DFT results

compound; case; method; remark; result
bare ZrO2(-111) in the monoclinic phase; reaction Hf(NEtMe)4 → Hf(NEtMe)3* + NEtMe* (dissociative adsorption), 1.33 nm² surface cell; rev-vdW-DF2//r²SCAN+rVV10; not checked against measurements; "E_rxn (product vs. separated reactants) -2.32 eV; product energy referenced to the separated reactants, at the energetically preferred site found -3.21 eV"
a 2-atom Pt cluster on Si(111), with one CH3 on each top Si atom; lowest form found, unreacted with the surface; rev-vdW-DF2; "the same calculation in r2SCAN+rVV10 missed its lab check; rests on an intact structure that is metastable against reacting with the surface"; energy per metal atom referenced to the bulk phase of the metal 3.53 eV
a-Al2O3 slab with 7.2 surface OH per nm²; reaction O-H* + Ru(C6H6)(chd) → O-Ru(C6H6)(chd·H)* (Ru(C6H6)(chd) = (benzene)(1,3-cyclohexadiene)ruthenium), 1.11 nm² supercell; HSE06-D3(BJ)//r²SCAN+rVV10; "r2SCAN+rVV10 missed its lab check on barriers; a lower path may exist; one patch of a glass that a learned potential made; other bonds change too; the slab has a lower form"; transition-state energy referenced to the reactants at infinite separation -0.10 eV
bare a-InGaZnO4 surface; "surface Zn atom (bonded to 3 O; 1.7 Å below the adsorbate-free surface's top heavy atom) beside intact adsorbed SiMe3(NHSiMe3), adsorption density 0.86 nm⁻²"; r²SCAN on r²SCAN+rVV10 geometries; "one small patch, and a learned potential made the glass; a bond of the surface opens"; "Bader charge on Zn in the ground state 1.24 e; Zn Bader charge (core-hole state, incl. hole charge) 1.80 e"